RuTeSe [Pmn21, No. 31], wavelength: 670, thickness: 2500, diameter: 30, bias: 5, gap: HSE06, bands: semilocal / HSE06, with r2SCAN's spin-orbit correction / theoretical photodiode band gap 1.28 eV
beryllium aluminum selenide BeAl2Se4 [I-42m, No. 121], bands: r2scan, direction: fastest, kelvin: 300, field: 100, length: 50 / Monte Carlo on r2SCAN's valleys / Monte Carlo electron mobility along the field 250 cm²/Vs
lithium copper arsenide Li2CuAs [P63/mmc, No. 194] / r²SCAN / shear modulus 42 GPa / E-modulus 100 GPa
copper platinum oxide CuPtO2 [Pmna, No. 53], temperature: 300 / HSE06 (remark: without scattering by spins) / maximum directional lattice thermal conductivity κ_lat at T = 300 K (BTE with HSE06 force constants) 72.02 W/(m·K) / direction-averaged LTC in the isotopically pure limit at 300 K (phonon BTE at the HSE06 level) 68.49 W/(m·K) / a-axis lattice thermal conductivity at 300 K (BTE, HSE06) 72.02 W/(m·K) / κL along b at 300 K (BTE, HSE06) 56.61 W/(m·K) / lattice part of the thermal conductivity parallel to c at 300 K (Boltzmann transport theory, HSE06 hybrid DFT) 71.52 W/(m·K)
Cd2PI [I-42d, No. 122] / DD-r2SCANH with spin-orbit coupling / theoretical Eg 2.30 eV
intermetallic Ti2Nb2W2Zn [I4/mmm, No. 139] / a learned potential, on a structure that the potential relaxed and DFT didn't / equilibrium volume V0 from ML force field relaxation only (no DFT relaxation) 16.48 Å3/atom / ΔEf with both energy and relaxation from an ML potential instead of DFT -0.051 eV atom⁻¹ / machine-learned force field energy above the hull of competing phases (MLFF-optimised geometry, not optimised by DFT) 49 meV atom⁻¹
SrPd2Zn2 [I4/mmm] / r²SCAN / bulk elastic modulus 79 GPa
hexagonal WC [P-6m2] / r²SCAN / ρ(300 K) for 8 nm × 8 nm wire from r2SCAN 39.6 μΩ cm
gallium aluminum oxide GaAlO3 [R32, No. 155] / r²SCAN / κph,a (300 K, r2SCAN BTE) 14.28 W/(m·K) / b-axis κl at T = 300 K obtained by solving the BTE with the r²SCAN functional 14.28 W/(m·K) / c-axis κ_lat at 300 K from first-principles Boltzmann transport (r²SCAN) 15.73 W/(m·K) / κ-weighted median phonon MFP (r2SCAN, BTE, 300 K) 63.3 nm / average LTC at 300 K excluding isotope scattering, from r2SCAN Boltzmann transport calculations 14.87 W/(m·K) / proportion of heat-carrying phonon scattering due to four-phonon interactions in an r2SCAN BTE calculation at 300 K 3.0 %
HfTa2ReOsB2 [Amm2, No. 38], (110)-oriented surface / r²SCAN / surface energy γ 3.04 J m⁻²
InSbSi2Te6 [R3, No. 146], temperature: 600, bands: hse06, doping: 19 / Boltzmann transport at a constant relaxation time (r2SCAN's bands fitted to HSE06's, with spin-orbit coupling) / CRTA Seebeck coefficient α at nh = 10¹⁹ cm⁻³ and T = 600 K 499 μV/K / hole conductivity effective mass at 600 K and a carrier concentration of 10¹⁹ cm⁻³ 1.09 m_e / hole Fermi-surface complexity factor (carrier density 10¹⁹ cm⁻³, T = 600 K) 3.3 / p-type power factor maximised over carrier concentration at 600 K for a 10 fs scattering time 33.7 μW/(cm K²) / maximum p-type power factor along the best axis at 600 K (τ = 10 fs) 39.1 μW/(cm K²) / p-type PF_best/PF_worst at 600 K and the optimal doping for the best axis 1.7
hafnium pyrophosphate [P-1, No. 2] / PBE0 / theoretical Eg 8.07 eV